Computed values

| Crystal | System | Functional | Result |
|---|---|---|---|
| first intermediate in the aqueous cleavage of the Hf-O bond of Hf(OH)3-OZr(OH)3 (a cluster model of doped or mixed HfO2) by HF2⁻ | 3 further explicit waters, etchant at 1 mol/L, a path on which the metal first binds the new group; at this point: with the bond whole and a new group other than water on the metal | ωB97M-V/SMD//B3LYP-D4 | Hf-O Wiberg bond order (bond to the leaving group) 0.45 |
| the second intermediate in the aqueous cleavage of the Hf-O bond of Hf(OH)3-OHf(OH)3 (a cluster model of HfO2) by H3PO4 | no further explicit waters, etchant at 1 mol/L, a path on which the metal first binds the new group; at this point: with the bond whole and a new group other than water on the metal | ωB97M-V/SMD//B3LYP-D4 | Hf-O Wiberg bond order (bond to the leaving group) 0.94; intrinsic atomic orbital charge on the central Hf 1.88 e; intrinsic atomic orbital charge on the leaving O -0.85 e |
| third transition state in the aqueous cleavage of the Hf-O bond of Hf(OH)3-OTi(OH)3 (a cluster model of doped or mixed HfO2) by H3PO4 | 3 further explicit waters, etchant at 1 mol/L, a path on which the metal first binds the new group; at this point: Hf-O breaks | ωB97M-V/SMD//B3LYP-D4 | Hf-O Wiberg bond order (bond to the leaving group) 0.08 |
| the second transition state in the aqueous cleavage of the Hf-O bond of HfF3-OSi(OH)3 (a cluster model of a silicate of Hf) by HF2⁻ | 3 further explicit waters, etchant at 1 mol/L, a path on which the metal first binds the new group; at this point: Hf-F forms and H transfer | ωB97M-V/SMD//B3LYP-D4 | Hf-O Wiberg bond order (bond to the leaving group) 0.67; intrinsic atomic orbital charge on the central Hf 1.84 e; intrinsic atomic orbital charge on the leaving O -0.99 e; Hf-F Wiberg bond order (forming bond) 0.12 |